Computed values

Q: What does r²SCAN ΔSCF give for a Zn atom (neighbours O at 1.94, 1.98 and 1.99 Å; H at 1.67 Å; nearest metal Zn at 2.98 Å; 1.67 Å from the defect) at an O vacancy holding one H (charge -1; as H on metal; the missing O was bonded to 3 In and 1 Zn; nearest metals In at 2.2 Å, In at 2.2 Å, Zn at 2.3 Å, In at 2.3 Å and In at 3.1 Å) in In-Zn-O in the amorphous phase (In:Zn at. ratio 1:2) (remark: not checked against measurements; a learned potential made the glass; it may ionize in a larger cell; metals trap two of the electrons, and in HSE06 such forms are almost never as stable as charge +1; without the cell's charged background, about 0.2 eV higher per unit of positive charge)?
A: The Zn 2p chemical shift in binding energy, referenced to the average of all Zn sites in the defect-free film is 0.00 eV.

Q: What does LAK ΔSCF on r²SCAN geometries give for a Zn atom (neighbours O at 1.85, 1.86 and 1.89 Å; nearest metal Ga at 2.99 Å; 2.54 Å from the defect) at an O vacancy (charge +2; the missing O was bonded to 2 In, 1 Ga and 1 Zn; nearest metals In at 2.3 Å, In at 2.5 Å, Ga at 2.5 Å, Zn at 2.5 Å and In at 3.3 Å) in amorphous In-Ga-Zn oxide (In:Ga:Zn = 1:2:1) (remark: not checked against measurements; a learned potential made the glass; without the cell's charged background, about 0.2 eV higher per unit of positive charge)?
A: The Zn 2p chemical shift in binding energy, referenced to the average of all Zn sites in the defect-free film is 0.78 eV.

Task: estimate the HSE06 ΔSCF result for a Zn atom (bonded to 4 O at 1.90 to 2.12 Å; 2.1 Å from the defect's centre; 5.5 Å into the amorphous In3GaZn2O8 from the interface) at an O vacancy (charge +2; 4.0 Å into the amorphous In3GaZn2O8 from the interface) in a stack of amorphous In3GaZn2O8 with an amorphous HfO2 overlayer (remark: atoms' shifts narrowly missed their lab check; one small model of the interface; atoms move off their sites; the defect has rebonded away from its first site).
Answer: zinc 2p binding energy minus its average over the interior of the amorphous In3GaZn2O8 lacking the defect 0.65 eV

Task: estimate the HSE06 ΔSCF on r²SCAN geometries result for a random atom in non-crystalline In–Ga–Zn oxide with [In]:[Ga]:[Zn] = 3:2:1 (defect-free) (remark: not checked against measurements; a learned potential made the glass).
Answer: Zn 2p ⟨ΔE_b⟩ over 16 sites (zero at the mean Zn binding energy of the film without defects) -0.01 eV, minimum ΔE_B(Zn 2p) over 16 sites, referenced to the mean for Zn in the defect-free film -0.47 eV, Zn 2p core-level binding energy shift relative to the Zn average in the defect-free film (maximum over 16 sites) 0.33 eV, 1-sigma scatter of the zinc 2p core-electron binding energy shift (ΔCEBE) across 16 sites 0.21 eV, average Zn 2p chemical shift for zinc bonded to 4 O (9 sites, relative to the mean zinc binding energy in the defect-free film) 0.10 eV and average Zn 2p chemical shift for zinc bonded to 5 O (6 sites, relative to the mean zinc binding energy in the defect-free film) -0.18 eV